DFT results

Task: estimate the r²SCAN+rVV10 result for polar o-phase (Pca21) Hf0.5Zr0.5O2 containing uncompensated O vacancies at a site concentration of 1.56% (uniform switching through the tetragonal structure, (001) film, ε_biax = 0%, one quasirandom Hf16Zr16O63 cell).
Answer: mean anion travel with respect to the cation sublattice 0.592 angstrom and effective charge per anion over the polarisation reversal path -1.96 e

Q: What does r²SCAN+rVV10 give for polar orthorhombic Hf0.5Zr0.5O2 (space group Pca2_1) with 3.12% of the cations replaced by Sc and 1.56% of the anions replaced by H (zero external stress, one special quasi-random Zr16Hf15ScO63H cell, domain-wall-free switching with interchange of the spacer and polar layers)?
A: The mean anion travel with respect to the cation sublattice is 0.570 angstrom and the effective charge per anion over the polarisation reversal path is -1.94 e.

Q: What does r²SCAN+rVV10 give for polar orthorhombic Hf0.5Zr0.5O2 with Sn substituting for 6.25% of the cations ((001) layer under equibiaxial strain of +2%, one Hf15Zr15Sn2O64 special quasi-random cell, domain-wall-free switching through Pbcm with oxygen displaced across the cation layers)?
A: The mean anion travel with respect to the cation sublattice is 0.763 angstrom and the effective charge per anion over the polarisation reversal path is -2.09 e.

Task: estimate the r²SCAN+rVV10 result for polar Pca2₁ ZrO2 containing Nd on 6.25% of cation sites together with compensating O-site vacancies on 1.56% of O sites ((001) layer under equibiaxial strain of +2%, one Zr30Nd2O63 special quasi-random cell, domain-wall-free switching through Pbcm with oxygen displaced across the cation layers).
Answer: mean anion travel with respect to the cation sublattice 0.749 angstrom and effective charge per anion over the polarisation reversal path -2.07 e